{"formula": "amorphous InGaZnO4 (a-InGaZnO4)", "case": "O atom (of a hydroxyl; neighbours Zn at 1.95 Å (which has 4 O), In at 2.11 Å (6 O), In at 2.41 Å (6 O); H at 0.979 Å; 0.98 Å from the defect) at interstitial H (charge +1; as a hydroxyl; nearest metals Zn at 2.3 Å, Zn at 2.5 Å, In at 2.5 Å, In at 2.6 Å and In at 2.8 Å)", "xc": "LAK ΔSCF on r2SCAN geometries", "remark": "a learned potential made the glass; without the cell's charged background, about 0.2 eV higher per unit of positive charge", "core-level O 1s binding-energy shift (relative to its element's mean in the defect-free film) [eV]": 1.15}